DFT results

With PBEsol on HSE06 geometries, we obtain for a Ge-on-Al substitution complexed with a Si-on-Al substitution in α-aluminium oxide [R-3c] (charge -1, spin 1/2, about C3 symmetry, nucleus: Al with 6 O at 1.81 to 1.99 Å, 4.09 Å from the atom with the most spin, mean of 3 alike) (remark: this charge is never the stable one; the isotropic part lacks core polarization) a ²⁷Al isotropic hyperfine coupling constant of 2.18 MHz and a ²⁷Al dipolar hyperfine coupling b (A_∥ = a_iso + 2b) of 0.32 MHz.
With r2SCAN on HSE06 geometries, we obtain for a Fe-on-Al substitution in w-aluminium nitride (charge -1, spin 2, about Cs symmetry, nucleus: Al with 4 N at 1.84 to 1.91 Å, 3.13 Å from the atom with the most spin, mean of 2 alike) (remark: the isotropic part lacks core polarization) a ²⁷Al isotropic hyperfine coupling constant of 1.71 MHz and a ²⁷Al dipolar hyperfine coupling b (A_∥ = a_iso + 2b) of 0.58 MHz.